Computed values

We ran r²SCAN+rVV10 on a film of cubic Na2Se(110) on orthorhombic GeAsSe(001) and found that its ideal work of separation is 0.251 J/m2, its shortest interfacial contact distance is 3.03 Å and its interfacial dipole energy is -0.252 eV.